reaction of SiCl(CH<sub>3</sub>)<sub>3</sub> with HCOOH to form Si(CH<sub>3</sub>)<sub>3</sub>(OCHO) and HCl in the gas phase / PBE0-D3(BJ)//ωB97X-D3(BJ) / enthalpy of reaction at 298 K 11.6 kJ mol⁻¹
gas-phase ligand exchange Cu(iPr-amd) + AlH(CH3)2 → CuH + Al(iPr-amd)(CH3)2, iPr-amd: N,N'-diisopropylacetamidinate / r2SCAN-D4//ωB97X-D3(BJ) (remark: not checked against measurements) / enthalpy of reaction at 298 K -151.6 kJ mol⁻¹
gas-phase reaction TiH4 + H2O → TiH3(OH) + H2 / r2SCAN-D4//PBE0-D3(BJ) (remark: not checked against measurements) / reaction enthalpy at 298 K -208.5 kJ mol⁻¹
gas-phase reaction Ca(OMe)2 → CaH(OMe) + HCHO / r2SCAN-D4//PBE0-D3(BJ) (remark: not checked against measurements) / reaction enthalpy at 298 K 258.9 kJ mol⁻¹
gas-phase reaction Ir(EtCp)(cod) → Ir(cod) + EtCp, cod: 1,5-cyclooctadiene / CCSD(T)//PBE0-D3(BJ) (remark: not checked against measurements) / reaction enthalpy at 298 K 486.1 kJ mol⁻¹
gas-phase reaction HfCl4 + H2O → HfCl3(OH) + HCl / ωB97M-V//PBE0-D3(BJ) (remark: not checked against measurements) / reaction enthalpy at 298 K 9.2 kJ mol⁻¹ / Δ<sub>r</sub>G (298 K, 1 bar) 4 kJ mol⁻¹ / Δ<sub>r</sub>G (500 K, 1 bar) -1 kJ mol⁻¹ / Δ<sub>r</sub>G (700 K, 1 bar) -6 kJ mol⁻¹
gas-phase reaction CH3N(CH3)CH2C(CH3)O → CH3N(CH2)CH3 + CH3CO / ωB97M(2)//PBE0-D3(BJ) (remark: not checked against measurements) / reaction enthalpy at 298 K 312.1 kJ mol⁻¹
gas-phase reaction Ru(acac)2(CO)2 → Ru(acac)2(CO) + CO, acac: acetylacetonate / PBE0-D3(BJ) (remark: the same calculation in ωB97M-V missed its lab check) / reaction enthalpy at 298 K 173.9 kJ mol⁻¹ / ΔS<sub>rxn</sub> (298 K, 1 bar) 154 J/(mol K)